{"compound": "V2WCr3", "space_group": "#65", "system": "(100) slab, 8.3 Å thin film", "method": "HSEsol", "remark": "doubtful: it includes the strain energy of another functional's geometry", "surface energy γ [J m⁻²]": 3.7}